bixbyite Y2O3 exposing an adsorbate-free (111) plane, O atom (in C5H7O2; bonded to C, and to Y of the surface) of reacted acetylacetone (enol) (split into C5H7O2 (on Y) and H (on O)), adsorbed at a surface density of 0.52 × 10¹⁴ per cm²; r²SCAN+rVV10 (remark: other products may be lower); bond length d(O-C): 1.26 Å; distance from adsorbate O to the bonded surface Y atom: 2.42 Å; height h above the top non-H atom of the adsorbate-free slab: 0.7 Å
diamond (C), boron–oxygen complex (B_C–O_C), q = -2, point group C1; r2SCAN meta-GGA; length of the defect's O-C bond: 1.344 Å; length of the defect's B-O bond: 1.445 Å; total magnetic moment (spin contribution): 1 μ_B
bare NiSi (010) substrate (Pnma axes, b < a, c), O atom (bonded to C and Si, and to Si of the surface) of intact adsorbed Si(OEt)4, adsorbed at a surface density of 0.44 × 10¹⁴ per cm²; r²SCAN+rVV10 (remark: the thin slab distorts; the surface is metastable, as it has a lower form); bond length d(O-C): 1.50 Å; bond length d(O-Si): 1.68 Å; distance from adsorbate O to the bonded surface Si atom: 1.95 Å; height h above the top non-H atom of the adsorbate-free slab: 1.8 Å
bare a-Al2O3, O atom (in C5H7O2; bonded to C, and to Al of the surface; one of 2 alike) of reacted acetylacetone (enol) (split into C5H7O2 (on Al) and H (on O)), adsorbed at a surface density of 0.90 × 10¹⁴ per cm²; r²SCAN+rVV10 (remark: one small patch, and a learned potential made the glass; other products may be lower); bond length d(O-C): 1.28 Å; distance from adsorbate O to the bonded surface Al atom: 1.81 Å; height h above the top non-H atom of the adsorbate-free slab: 1.0 Å